First-principles data

| compound | symmetry | system | functional | remark | spin-up minus spin-down electron count in the atom's Voronoi cell [electrons] |
|---|---|---|---|---|---|
| diamond cubic Si | Fd-3m | C–Pt defect pair (C_i–Pt_Si), charge -1, spin 1/2, about Cs symmetry, nucleus: Si with 1 C at 1.81 Å and 3 Si at 2.34 to 2.42 Å, 1.81 Å from the atom with the most spin | DD-PBE0 on HSE06 geometries | - | 0.014 |
| m-HfO2 | - | N–N defect pair (N_O–N_O), charge +1, spin 1/2, on the O site with 3 Hf at a mean 2.08 Å and the O site with 3 Hf at a mean 2.08 Å, about C1 symmetry, nucleus: Hf with 6 O at 2.06 to 2.27 Å and 1 N at 2.20 Å, 3.01 Å from the atom with the most spin | DD-PBE0 on HSE06 geometries | - | 0.031 |
| 4H-SiC | P63mc | F on C's site next to a vacancy of Si, 4H polytype, charge +2, spin 3/2, on the hexagonal site of Si and the quasi-cubic site of C, about Cs symmetry, nucleus: Si with 4 C at 1.85 to 1.90 Å, 1.85 Å from the atom with the most spin, mean of 2 alike, the lower in isotropic coupling's size of 2 such | DD-PBE0 on HSE06 geometries | a state with opposed spins is lower; not HSE06's ground state | 0.011 |
| β-Si3N4 | P6_3/m | Ge–C defect pair (Ge_Si–C_N), charge 0, spin 1/2, on the N site with 3 Si at a mean 1.73 Å, about Cs symmetry, nucleus: Si with 4 N at 1.72 to 1.75 Å, 3.45 Å from the atom with the most spin, mean of 2 alike | PBEsol on HSE06 geometries | - | 0.001 |